Computed values

The (010) face of Mn3As (#63) (terminated by Mn over As) was studied in r2SCAN meta-GGA, where its magnetization integrated within the sphere around each topmost Mn atom equals 4.23 μB.
Within HSE06 hybrid DFT, the (010) face of K2PdS8O26 (#2) (terminated by O over O and O, from the bulk band edges) is found to have a CBM depth below vacuum of 5.12 eV.